Computed values

BaSr2Pt (space group Cmcm) by r²SCAN+rVV10 => elastic constant (C11) 46.2 GPa, elastic constant (C12) 13.5 GPa, elastic constant (C13) 17.5 GPa, elastic constant (C22) 27.7 GPa, elastic constant (C23) 9.2 GPa, elastic constant (C33) 31.3 GPa
trigonal Rb2Al2Sb2O7 (space group P-3m1, #164) by r²SCAN => elastic constant (C11) 143 GPa, elastic constant (C12) 55.3 GPa, elastic constant (C13) 16.8 GPa, elastic constant (C33) 57.1 GPa, elastic constant (C44) 13.0 GPa, elastic constant (C14) -2.1 GPa
monoclinic C12H10MnN4O10 (space group C2/c, #15) by r²SCAN+rVV10 => elastic constant (C44) 17.2 GPa, elastic constant (C55) 19.4 GPa, elastic constant (C66) 16.6 GPa, elastic constant (C15) 6.2 GPa, elastic constant (C25) -4.4 GPa, elastic constant (C35) 9.6 GPa
tetragonal Sc5ZrPt4 (space group P4/mmm, #123) by r²SCAN => elastic constant (C11) 180 GPa, elastic constant (C12) 100 GPa, elastic constant (C13) 94.2 GPa, elastic constant (C33) 145 GPa, elastic constant (C44) 55.5 GPa, elastic constant (C66) 47.1 GPa